First-principles data

r2SCAN+rVV10 run on hydroxylated anatase TiO2 (001) facet with 4.7 singly coordinated OH groups per nm², Br atom (bonded to Hf, and to Ti of the surface; one of 4 alike) of intact adsorbed HfBr4, surface coverage 0.78 nm⁻² (remark: the real surface's full reconstruction is left out) finished: Br-Hf bond distance = 2.79 Å, Br–Ti(surf) bond length = 2.69 Å, height along the surface normal, measured from the adsorbate-free slab's topmost heavy atom = 1.0 Å